First-principles data

* substitution step from [VO(OH)3] + C2H5NO2 to [VO2(C2H4NO2)(H2O)] + H2O in water, ligand, in any protonation state: glycinate: LC-ωPBE-D3(BJ)/SMD//B3LYP-D4 with no outer waters (remark: not checked against measurements, and ωB97M-V/SMD's mean absolute error on binding constants is 8.1 log units) log K_eq at 25 °C 1.3
* native oxide of Co metal (wurtzite CoO(0001) model, 5.7 bridging OH groups per nm²), H2O adsorbed on a full inhibitor layer of acetylacetone (enol) (bound by Hacac + OH* → C5H7O2* + H2O; 2.8 per nm²), 1.40 nm² supercell: transition-state theory on HSE06-D3(BJ)//r2SCAN+rVV10 (remark: r2SCAN+rVV10 missed its lab check on layers' densities and losses; includes a rearrangement of the surface) molecular desorption activation energy from the local Arrhenius slope at 250 °C 0.85 eV, lg(k_des/s⁻¹), molecular desorption, T = 150 °C 7.0, lg(k_des/s⁻¹), molecular desorption, T = 250 °C 9.0, lg(k_des/s⁻¹), molecular desorption, T = 350 °C 10.3, lg(k_des/s⁻¹), molecular desorption, T = 450 °C 11.2
* amorphous InGaZnO4 (a-InGaZnO4), O atom (neighbours Ga at 1.81 Å (which has 4 O), Zn at 1.97 Å (5 O), In at 2.10 Å (4 O); 3.81 Å from the defect) at interstitial H (charge -1; as H on metal; nearest metals Ga at 1.8 Å, In at 2.0 Å, Zn at 2.3 Å, Ga at 2.9 Å and In at 3.2 Å): HSE06 ΔSCF on r2SCAN geometries (remark: not checked against measurements; a learned potential made the glass; usually not the lowest form at this charge; includes a lasting rearrangement of the glass; without the cell's charged background, about 0.2 eV higher per unit of positive charge) O 1s binding energy relative to the average for oxygen in the defect-free film -0.11 eV
* Mo(110)-(2×1) with 0.5 ML of O in threefold hollow sites, surface Mo atom (bonded to 2 O and 10 Mo, and to C of the adsorbate; 1.1 Å below the adsorbate-free surface's top heavy atom) beside reacted ZnEt2 (split into C2H5Zn (on Mo) and C2H5 (on Mo)), coverage 0.89 × 10¹⁴ cm⁻²: r2SCAN ΔSCF on r2SCAN+rVV10 geometries (remark: its lab check passed, but had no case like this; other products may be lower) Mo 3d5/2 binding energy (referenced to the Fermi level, calibrated to one measured line) 228.37 eV, E_B(Mo 3d5/2) − E_B(substrate Mo 3d5/2) 0.47 eV, Mo 3d5/2 initial-state shift vs. the substrate line 0.54 eV, final-state (screening) contribution to the Mo 3d5/2 binding energy shift from the substrate line -0.07 eV
* Si(001)-(2×1):H with one P atom immediately below the reaction site, which is itself not part of the H coverage, reaction Cl* + H* → HCl(g) (recombinative desorption) at the two atoms of one dimer (Si-Cl and Si-H), 2.36 nm² surface cell: r2SCAN+rVV10 (remark: this method missed its lab check on barriers) forward activation energy 2.08 eV, ΔE‡_rev (adsorbed products) 0.11 eV, overall energy barrier including desorption (largest rise from any state to a later one) 2.17 eV
* wurtzite AlN containing 33.3 at.% gadolinium relative to total cations, (0001) layer biaxially strained by +1%, one Al32Gd16N48 quasirandom cell, no configurational averaging: DFT-LDA (remark: the same calculation in r2SCAN+rVV10 missed its lab check) thickness-mode electromechanical coupling coefficient kt² 14.5 %
* amorphous In2O3 (a-In2O3), O atom (of a hydroxyl; neighbours In at 2.16 Å (which has 5 O), In at 2.33 Å (5 O), In at 2.34 Å (6 O); H at 0.967 Å; 0.97 Å from the defect) at interstitial H (charge +1; as a hydroxyl; nearest metals In at 2.7 Å, In at 2.7 Å, In at 2.7 Å, In at 2.8 Å and In at 2.9 Å): r2SCAN with half a core hole (remark: such values missed their lab check; a learned potential made the glass) O K-edge absorption onset shift relative to the same atom without the defect 2.64 eV, shift in the center of gravity of the O K-edge absorption relative to the same atom without the defect 1.42 eV
* monoclinic HfO2 (P21/c), vacancy of Hf, net spin 1 μB at charge -1 and 0 μB at charge -2, in a metastable form at charge -1: r2SCAN + one-dimensional multiphonon theory with HSE06 coupling (remark: one charge is never the lowest (negative U); the host also self-traps holes; from an extrapolated curve; near or past the s-wave limit, so it only shows fast capture; depends on where the coupling is taken; such values missed their lab check badly, and real capture can be far faster) hole capture cross section by direct multiphonon emission at 300 K for the defect in charge state -2 7.8e-13 cm²
* zircon-type hafnium orthosilicate, B-on-Si substitution, charge +1, spin 1, about C2v symmetry, nucleus: Hf with 8 O at 2.05 to 2.32 Å, 2.32 Å from the atom with the most spin, mean of 2 alike: r2SCAN on HSE06 geometries (remark: a lower, rearranged state exists) spin density integrated over the atom's Voronoi cell -0.008 electrons
* gas-phase reaction InPhCl2 → InCl2 + Ph: a collision-limit estimate on r2SCAN-D4//PBE0-D3(BJ) (remark: not checked against measurements) upper bound on log10(k∞/s⁻¹) at 200 °C -10.5, upper bound on log10(k∞/s⁻¹) at 300 °C -5.3, upper bound on log10(k∞/s⁻¹) at 400 °C -1.6
* reaction Zn(C2H5)(hfac)* → Zn(hfac)* + C2H5* on Ru(0001), hfac: hexafluoroacetylacetonate: r2SCAN+rVV10//rev-vdW-DF2 (remark: this method puts whole depositions too far uphill) Δ_rE for separately adsorbed species -0.38 eV
* gas-phase electron-impact dissociative ionization GaCl2(NC4H8) + e⁻ → NC4H8⁺ (rearranged) + GaCl2 + 2e⁻, ligand: pyrrolidino: B2GP-PLYP-D3(BJ)//ωB97X-D3(BJ) (remark: not checked against measurements) minimum energy thermochemically required for the reaction at 0 K 8.39 eV